When an O atom (bonded to 3 In at 2.05 to 2.11 Å) in amorphous phase of In-Ga-Zn-O with 2:3:1 cation stoichiometry (quenched structure 7, no defects) is calculated with r2SCAN (remark: such values missed their lab check; a learned potential made the glass), the quadrupole coupling C_Q of ¹⁷O is 4.15 MHz and the field-gradient asymmetry η is 0.22.
When SiHI2 adsorbed on Ni/Si-terminated NiSi(111) precovered with 5.2 I per nm² (1.16 nm² cell) is calculated with optB88-vdW//rev-vdW-DF2 (remark: the same calculation in rev-vdW-DF2 missed its lab check on clean surfaces; the layer rearranges into a higher form than its reference, and a lower one may exist; an adsorbed state may be short-lived), the formation energy (against HI(g), SiH4(g) and H2(g)) is -1.53 eV and the change in adsorption energy from the clean surface (positive if weaker) is 1.27 eV.
When AlS/PtS2 bilayer with AlS in the GaSe structure on top, antiparallel, AbC BaaB stacking (registry given bottom first, anions in caps, strained to a shared lattice constant a) is calculated with rev-vdW-DF2 (remark: not checked against measurements), the calculated band gap is 1.5 eV.
We ran DD-RSH-CAM on a Pd dopant on an Y site (Pd_Y) in Al3YN4 in Cm, monoclinic (alloy with an ordered atomic arrangement) (remark: a further charge may be stable) and found that its highest stable charge is 3 e.
We ran binary-encounter-Bethe (BEB) theory on G0W0 levels//ωB97X-D3(BJ) on gaseous Li(MeCp) (name: (methylcyclopentadienyl)lithium) (remark: this method missed its lab check) and found that its peak total electron-impact ionization cross section is 17.8 Å².
We ran PBEsol ΔSCF on r²SCAN+rVV10 geometries on an N atom (bonded to C and W, and to Ta of the surface) of intact adsorbed W(NtBu)2(NMe2)2 on adsorbate-free cubic-phase TaN(100) with structural distortion (adsorbed at a surface density of 0.65 × 10¹⁴ per cm²) (remark: its lab check passed, but had no case like this; the thin slab distorts; the surface is metastable, as it has a lower form; the slab is probably too thin, so it may be 0.4 eV off; at best metastable, as a reacted form is lower; a bond of the surface opens) and found that its core-level N 1s binding energy (from the Fermi level, calibrated to one measured line) is 397.83 eV and its core-level N 1s binding-energy shift (relative to the substrate's own line) is -0.80 eV.
When Cu impurity at the coincidence interface of (111)-oriented Rh and (0001)-oriented Ti (solute coverage 1 atom per 1.00 nm², 16:13 coincidence cell, 13.9° rotation, Ti strained 1.6% and 1.6%) is calculated with r2SCAN (remark: not checked against measurements; an idealized interface, with no sites tried inside the Ti; a lower structure may exist; the conductor would break within itself first), the free-surface segregation energy from a substitutional site in bulk Rh (negative if bound) (solute on the Rh fracture surface) is -0.39 eV.
We ran ωB97M-V//PBE0-D3(BJ) on the gas-phase reaction AlH2(CF3) → AlH + CHF3 (remark: not checked against measurements) and found that its Gibbs energy of reaction at 700 K and 1 bar is 8 kJ/mol.
We ran DD-RSH-CAM on a Sr dopant on a Sc site (Sr_Sc) in Al7ScN8 in Cm, monoclinic (alloy with an ordered atomic arrangement) (remark: this method missed its lab check) and found that its transition level above valence band (0/-1) is 2.26 eV and its transition level below conduction band (0/-1) is 3.74 eV.
When the aqueous-phase water attack that cleaves the Si-O bond of a low-k carbon-doped oxide model (the Si(CH3)2(OH)-OH cluster) (associative pathway in pure water, 3 extra explicit H2O) is calculated with r²SCAN-D4/SMD//B3LYP-D4 (remark: this method missed its lab check), the Gibbs energy barrier at 25 °C (largest rise from the reactants or any minimum reached first) is 122.7 kJ/mol and the log10 of the Eyring rate per bond in s⁻¹ (25 °C, in pure water) is -8.7.
We ran HISS on N_Si + H near the Si4O5N2/Si(001) interface (2.1 Å on the silicon side of interface no. 1) (remark: one site in one model; one charge is only metastable; the passivant doesn't stay bonded at the defect; includes a wider rearrangement of the stack; the same calculation in HSE06 missed its lab check) and found that its transition level above valence band of Si (+1/0) is -0.72 eV.
When a Rh dopant on a Cd site (Rh_Cd) in CdMg3Te4 in P-43m, cubic (alloy with an ordered atomic arrangement) is calculated with r²SCAN+rVV10 (remark: the spin is unsure), the local moment on the Rh atom (charge 0, in its PAW sphere) is 1.77 μB and the local moment on the Rh atom (charge -1, in its PAW sphere) is 1.40 μB.
We ran transition-state theory with Eckart tunneling on CCSD(T)//ωB97X-D3(BJ) on the reaction of MoF5 with HCOOH to form Mo(HCOO)F4 and HF in the gas phase (remark: the same calculation in ωB97M-V missed its lab check on rates; a lower saddle may exist; overstated, as the saddle lies below the reactants; its basis overbinds saddles with such heavy atoms, so the barrier is probably too low) and found that its log10 of the rate constant in cm³ molecule⁻¹ s⁻¹ (100 °C, high-pressure limit) is -12.3, its log10 of the rate constant in cm³ molecule⁻¹ s⁻¹ (200 °C, high-pressure limit) is -12.7, its log10 of the rate constant in cm³ molecule⁻¹ s⁻¹ (300 °C, high-pressure limit) is -13.0 and its log10 of the rate constant in cm³ molecule⁻¹ s⁻¹ (400 °C, high-pressure limit) is -13.1.
We ran r2SCAN on an O atom (bonded to 2 Ga and 1 Zn; 3.02 Å from the defect) at an O vacancy with one H 2.3 Å away (charge -1; as H on metal; the missing O was bonded to 1 Ga and 3 Zn; the metals nearest to the vacant site are Ga at 1.5 Å, Zn at 1.7 Å, Zn at 1.7 Å, Zn at 2.6 Å and In at 3.4 Å) in amorphous In-Ga-Zn oxide (In:Ga:Zn = 1:3:6) (remark: such values missed their lab check; a learned potential made the glass; metals trap two of the electrons, and in HSE06 such forms are almost never as stable as charge +1) and found that its quadrupole coupling C_Q of ¹⁷O is 4.62 MHz and its field-gradient asymmetry η is 0.48.
We ran r²SCAN+rVV10 on the band of the Si-B stretch of BH2 bonded to Si (one mode per cell) at the reacting site after the step BH3(g) → BH2* + H* (at an adatom and the nearest rest atom (bare Si and bare Si)) on clean Si(111)-2×2 with adatoms (1.5 nm² cell) (remark: the product may have lower forms) and found that its mean length of the stretching bonds is 1.977 Å and its Cartesian force constant between the bond's two atoms (along the bond) is 12.0 eV/Å².
We ran HISS on near-interfacial oxygen vacancy in the HfO2/GaN(0001) system (0.8 Å into the amorphous HfO2 from interface 1, the Ga face, (0001), of GaN against HfO2, total charge +1, reaction: H in the O vacancy → the vacancy + H on a nearby anion) (remark: one path at one site in one model; not checked against measurements) and found that its forward barrier is 2.25 eV.